DFT results

optB88-vdW gives Ba2ZrNbO6 (space group P4/mmm) (1 + 1 superlattice) an average DOS within approximately ±0.4 eV of the Fermi level of 0.249 states/eV per atom.
optB88-vdW gives YTi2Co (space group P21/m, no. 11) an average DOS within approximately ±0.4 eV of the Fermi level of 1.279 states/eV per atom.
MS-PBEl predicts that Ta5V5Ru2 (space group Pmmm, no. 47) (1/1 SL) (remark: doubtful: it includes the strain energy of another functional's geometry) has a formation energy per atom of -0.17 eV/atom.
rSCAN predicts that Ta3Al (space group Cmcm, no. 63) has an average volume per atom of 17.3 Å³/atom.
mBJ predicts that RuPS (space group P21/c, no. 14) has a directional harmonic mean hole mass ⟨1/mh*⟩⁻¹ of 0.761 m₀.
AM05 predicts that MgCdTeSe (space group Cm) (4 + 4 superlattice) has an average DOS within approximately ±0.4 eV of the Fermi level of 0.169 states/eV per atom.
r2SCAN predicts that Sr2Ag4ZnGe3 (space group P-4m2, no. 115) has an average volume per atom of 21.6 Å³/atom.
HSEsol predicts that CaCoAuGe2 (space group I-4m2, no. 119) has a total magnetic moment per atom of 0.39 μB/atom.
SOGGA gives La2AuZnSiGe (space group P-6m2, no. 187) (1/1 SL) an average volume per atom of 22.3 Å³/atom.
PBEsol predicts that La2AuZnSi2 (space group P-6m2, no. 187) has an average DOS within approximately ±0.4 eV of the Fermi level of 0.693 states/eV per atom.
PET-OMat-S (machine-learned potential) predicts that Ni2ZnHgGa2 (space group Pmmm, no. 47) (1/1 SL) has an average volume per atom of 16.6 Å³/atom.
r2SCAN+SOC predicts that Hf4Os2Al3In3 (space group P-3m1, no. 164) (2/2 SL) has an average DOS within approximately ±0.4 eV of the Fermi level of 0.567 states/eV per atom.